Calculated properties

With ωB97X-D3(BJ), we obtain for gaseous VCl3(SMe)⁺ (singlet, cation of: trichloro(methanethiolato)vanadium) a maximum Cl-V-S angle of 107 °.